Calculated properties

Compound; Case; Functional; Result
ZnO in the zinc blende structure with sodium occupying 8.33% of the cation sites and compensating vacancies at 4.17% of the oxygen sites; fully relaxed, single Zn₄₄Na₄O₄₆ SQS; r2SCAN+rVV10; "average Bader charge per Zn atom 1.27 e; average Bader charge per Na atom 0.86 e; average Bader charge per O atom -1.29 e"
polar orthorhombic (Pca21) ZrO₂ with Zn on 3.12% of the cation sites and compensating vacancies on 1.56% of the O sites; lattice-matched to the polar phase's (001) plane under +2% biaxial strain, own minimum-energy orientation, cation disorder from a single Zr₃₁ZnO₆₃ SQS; r2SCAN+rVV10; "average Bader charge per Zn atom 1.36 e; average Bader charge per Zr atom 2.69 e; average Bader charge per O atom -1.34 e"